Computed values

Li2CuGa3 in #156; r2SCAN; enthalpy of formation: -0.22 eV per atom
LuIn8Ga16Al7O48 in #5; r2SCANh; enthalpy of formation: -2.33 eV per atom
Nb13V26C26O in R3, no spin; r2SCAN; enthalpy of formation: -0.60 eV per atom
Ca2In3Sn3 in #47; r2SCAN; enthalpy of formation: -0.39 eV per atom
Zn2GeTe4 in I-42m; r2SCAN+rVV10; enthalpy of formation: -0.31 eV per atom
YPt2Al in #194; r2SCAN; enthalpy of formation: -1.26 eV per atom
TiCu3Zn in Pnma; r2SCAN; enthalpy of formation: -0.12 eV per atom
YTaGeH in #129; r2SCAN+rVV10; enthalpy of formation: -0.76 eV per atom
AlAsO3 in #148; HSE06+D3; enthalpy of formation: -2.21 eV per atom
Dy3Sb2Se in Immm; r2SCAN+rVV10; enthalpy of formation: -1.63 eV per atom
CaZnO2 in Pnma; r2SCAN+rVV10; enthalpy of formation: -2.45 eV per atom
Hf2Ni3Cu4 in #12; r2SCAN; enthalpy of formation: -0.32 eV per atom
Cs2S2O6 in #186; r2SCAN; enthalpy of formation: -1.78 eV per atom
ZrV2Al4 in #139; r2SCAN; enthalpy of formation: -0.47 eV per atom
BaV2O6 in #21; r2SCAN; enthalpy of formation: -2.85 eV per atom [experimental value: formation enthalpy = -2.6279 eV/atom (298 K)]
CaCrF5 in C2/c; r2SCAN+U; enthalpy of formation: -3.56 eV per atom
cubic double perovskite Sr2AlSbO6; r2SCAN+rVV10; enthalpy of formation: -2.87 eV per atom
ordered Cd0.0625Zn0.9375O in #8; r2SCANh; enthalpy of formation: -1.63 eV per atom
Ga2AlTe3 in #12; r2SCAN+rVV10; enthalpy of formation: -0.43 eV per atom
ZrRuSb in #216; r2SCAN+rVV10; enthalpy of formation: -0.65 eV per atom
HfOS in #198; r2SCAN; enthalpy of formation: -2.83 eV per atom
ordered In0.5Al0.5N in #26; r2SCAN; enthalpy of formation: -0.83 eV per atom
K8Li8Pb7SnF48 in #149; PBE0; enthalpy of formation: -2.55 eV per atom
clinopyroxene CaMnGe2O6; r2SCAN+U; enthalpy of formation: -2.33 eV per atom